DFT results

- In2La2LiMg2Pt (P1, No. 1): r²SCAN+rVV10 electronic DOS in a window of about ±0.4 eV centered on the Fermi energy 0.558 states/eV per atom
- AgIr3Sn4Sr2 (P-4m2, No. 115): r²SCAN electronic DOS in a window of about ±0.4 eV centered on the Fermi energy 0.576 states/eV per atom
- Ge5Se6 (C2/m, No. 12), S-on-Se substitution (site 1 of 2), 5.56% S: rVV10 electronic DOS in a window of about ±0.4 eV centered on the Fermi energy 0.418 states/eV per atom
- NiP2Si (P3m1, No. 156), Sn-on-Si substitution, 11.1% Sn: r²SCAN+SOC electronic DOS in a window of about ±0.4 eV centered on the Fermi energy 0.363 states/eV per atom